Crystal; Space group; System; Method; Remark; Result
monoclinic ScClI2; C2/m, No. 12; -; vdW-DF3-opt1; doubtful; average electron effective mass 1.31 m0
rhombohedral Li2NaInCl6; R3, No. 146; -2.4% biaxial strain in the (10-10) plane; GGA-PBEsol; -; "ΔE vs. the undeformed cell 3.653 meV atom⁻¹; mean biaxial stress (tension positive) -1.148 GPa"
SrClBr; R-3m; +0.5% biaxial strain in the (11-20) plane; PET-MAD-S 1.6 (machine-learned potential); -; mean atomic volume 31.3 Å^3/atom
tetragonal BiAlO3; P4mm, No. 99; -; OFR2; -; mean atomic volume 11.7 Å^3/atom